## LuScAl4S8 (C2/m), on the lattice of LuScIn4S8
GGA-PBEsol results
nearest-neighbor distance averaged over all atoms: 2.547 angstrom
average distance from the Al site to its first coordination shell: 2.569 angstrom

## Cd2Zn3Se4Te (Imm2), on the lattice of Mg2Zn3Se4Te
HSE results
calculated energy band gap: 1.63 eV

## trigonal FeCo4Pd (P3m1)
HSE results
density of states within about 0.2 eV of the Fermi energy: 0.328 states/eV per atom
spin polarization near EF: -33.34 %
maximum atom-resolved spin moment: 3.288 μ_B

## trigonal V2W3CN4 (P3m1)
GGA-PBEsol results
resistivity ρ at 300 K: 22.9 μΩ cm